Calculated properties

formula; system; theory; remark; ε(0/-1) − E_VBM, 4H-SiC [eV]; 0/-1 defect level measured down from the conduction-band bottom of 4H-SiC [eV]; ε(0/-1) − E_VBM, a-SiO2 [eV]; (0/-1) charge transition level below the CBM of amorphous SiO2 [eV]
interstitial C atom close to the interface between SiO2 and 4H-SiC(1-100); in a-SiO2, 1.0 Å from interface 2, bonded to 1 C + 3 Si for q = +2 and 1 C + 2 Si for q = -2; HSE06 hybrid DFT; "one site in one model; one charge is only metastable; includes a wider rearrangement of the stack; the defect moves or rebonds away from this site; not converged with the cell's size; this method missed its lab check"; 3.97; -0.83; 6.44; 1.03